Simulation summary

Formula; Space group; Case; Theory; Remark; Result
chlorosilane (SiH3Cl); Cmc2_1; -; rVV10; doubtful; hole mass (harmonic mean over directions) 1.393 m_e
Cd2ZnS2Se; P3m1; at 1.5 GPa; DFT-r2SCAN; -; hole mass (harmonic mean over directions) 0.366 m_e
AlGaTe2; Cm; -1.5% biaxial strain in the (001) plane; TM; -; hole mass (harmonic mean over directions) 0.354 m_e
Al4InGaP4As2; Cm; -; DFT-PBEsol; -; hole mass (harmonic mean over directions) 0.257 m_e
MgPbZn2Se4; I-42m; -; DFT-PBEsol; -; "hole mass (harmonic mean over directions) 0.742 m_e; elastic constant C11 59.36 GPa; elastic constant C12 44.53 GPa; elastic constant C13 44.09 GPa; elastic constant C33 66.48 GPa"
Cd2Zn2SeTe3; Pmm2; -; DFT-PBEsol; -; "hole mass (harmonic mean over directions) 0.150 m_e; energy relative to the Fmm2 order 2.509 meV/atom"
GaAl6BN8; P3m1; -; DFT-PBEsol; -; "hole mass (harmonic mean over directions) 0.736 m_e; shear modulus (Hill average) 91.51 GPa; Young's modulus (Hill average) 239.4 GPa; elastic constant C11 322.3 GPa; elastic constant C12 188.2 GPa"
In2Al5P3As4; R3m; at 3 GPa; DFT-r2SCAN; -; hole mass (harmonic mean over directions) 0.294 m_e